Calculated properties

When an O atom (bonded to 1 In and 2 Ga; 2.55 Å from the defect) at an O vacancy holding two H (charge 0; as two H on metals; the missing O was bonded to 3 In and 1 Zn; nearest metals Zn at 1.9 Å, In at 2.2 Å, In at 2.2 Å, In at 2.3 Å and Ga at 3.1 Å) in amorphous InGaZnO4 (cooled at 3 K/ps) is calculated with r²SCAN (remark: such values missed their lab check; a learned potential made the glass), the ¹⁷O QCC (C_Q) is 5.52 MHz and the η_Q is 0.55.
When a C atom (in CH2O2; bonded to H and 2 O, and to C of the surface) of reacted HCOOH (turned into C2H5O2 (with CH3 from the slab, on Si)) on am-SiO₂ with a surface concentration of 4.1 Si-CH₃ moieties per nm² (0.69 nm⁻² coverage) is calculated with HSE06 ΔSCF on r2SCAN+rVV10 geometries (remark: its lab check passed, but had no case like this; one small patch, and a learned potential made the glass; other products may be lower), the carbon 1s ionisation energy referred to the adsorbate-free surface's vacuum level after calibration against a single measured line is 293.33 eV.
We ran r2SCAN+rVV10 on a t-HfO₂ (100) slab in vacuum (P42/nmc, 8 cation layers) (1 adsorbed HF per face per 37 Å² surface unit cell, indices based on a 3.6 × 3.6 × 5.2 Å unit cell) (remark: not checked against measurements; it may have no barrier to the lower form; rough, as the bare film leaves this phase; only metastable) and found that its adsorption energy per HF relative to the bare film (negative if favorable) is -2.186 eV.
When C incorporated on the O sublattice in sapphire (Al₂O₃) (charge +3, C1 symmetry, atom: the defect's C, with 2 O and 3 Al as neighbours) is calculated with r²SCAN, the Einstein frequency along the stiffest axis (all other atoms fixed) is 874 cm⁻¹, the Einstein-oscillator wavenumber ν̃_E for one atom vibrating along its second-stiffest axis in an otherwise rigid lattice is 744 cm⁻¹ and the ν̃_E (softest axis, all other atoms fixed) is 565 cm⁻¹.
When interstitial B in Rh in Fm-3m, #225 (lowest-energy site, B coordinated by 6 Rh) is calculated with r²SCAN, the q_Bader(B) is 0.30 e and the volume of the B atom's Bader basin is 5.2 Å³.
We ran transition-state theory on rev-vdW-DF2//r2SCAN+rVV10 on the reaction [O]* + Mo(CO)6 → [O]Mo(CO)5* + CO at a full inhibitor layer of CF3COOH (bound by CF3COOH → C2OF3* + O* + ½ H2; 3.9 per nm²), less one molecule per cell, on bare Mo(110) (1.54 nm² cell, gas at 10 Pa) (remark: not checked against measurements; with estimated vibrations) and found that its Arrhenius activation energy for product desorption into the gas phase at 250 °C is 0.64 eV and its log10 k_des (k_des in s⁻¹) for the gaseous product at 250 °C is 12.8.
When interstitial As in diamond cubic Si in Fd-3m (charge 0, spin 1/2, about Cs symmetry, nucleus: Si with 4 Si at 2.36 to 2.39 Å, 3.04 Å from the atom with the most spin, mean of 2 alike) is calculated with DD-PBE0 on HSE06 geometries, the Voronoi atomic spin population ρ is 0.021 electrons.
When B diffusion from a deeper to a shallower site at Al/Sc-terminated Al₃Sc(111) (1.1 B/nm², most stable site at 2.15–4.3 Å depth → most stable site at depth ≤ 2.15 Å) is calculated with rev-vdW-DF2 + harmonic transition-state theory (remark: not checked against measurements; a host atom moved far off its site), the log₁₀(k/s⁻¹) at 200 °C is -1.5, the log₁₀(k/s⁻¹) at 300 °C is 0.9 and the log₁₀(k/s⁻¹) at 400 °C is 2.7.